Computed values

rev-vdW-DF2 predicts that ISTl$_{3}$ (P4/nmm, No. 129) has a density of 7.11 g/cm³ and an energy above competing phases of 151 meV/atom.
r2SCAN+U gives Co4Mn11O24 (Pmn21) a density of 5.06 g/cm³ and an energy above competing phases of -2 meV/atom.
r2SCAN+rVV10 predicts that Cl$_{6}$F$_{4}$O$_{8}$ (P$\bar{1}$, No. 2) has a volume of 17.1 Å³/atom.
DFT (PBE) predicts that B$_{2}$BaIr$_{5}$Ta (P4/mmm, No. 123) has an energy of formation of -0.55 eV/atom.
r2SCAN+U predicts that Ac$_{2}$CrNiO$_{6}$ (I4/m, No. 87) has a largest atomic moment of 1.76 μB, a magnetisation of 0.38 T and a lead of parallel spins over the best other order of 17 meV per magnetic atom.
r2SCAN meta-GGA gives ordered W$_{0.75}$Mo$_{0.25}$O$_{2}$ (P3m1, No. 156) a net moment of 0.17 μB/atom.
r2SCAN+rVV10 predicts that K$_{4}$Pt$_{3}$Sb$_{2}$ (P$\bar{3}$m1, No. 164) has a volume of 28.3 Å³/atom.
r2SCAN meta-GGA gives Ga$_{2}$H$_{3}$Mg$_{3}$Ni$_{5}$ (P4/mmm, No. 123) a net moment of 0.00 μB/atom.
r2SCAN meta-GGA predicts that SbScTe (P4/nmm, No. 129) (ISPIN = 1) has an energy of formation of -0.97 eV/atom.
r2SCAN+U predicts that CdCrF$_{5}$ (C2/c, No. 15) has an energy of formation of -2.79 eV/atom.
r2SCAN meta-GGA predicts that GdIn (P4/mmm, No. 123) has a density of 8.40 g/cm³, an energy above competing phases of -60 meV/atom, a cohesive energy of 3.82 eV/atom and a states at Fermi level of 0.60 per eV per atom.
r2SCAN meta-GGA predicts that Mg$_{13}$Ni$_{2}$Pb$_{2}$ (I4/mmm, No. 139) (ISPIN = 1) has an energy of formation of -0.07 eV/atom.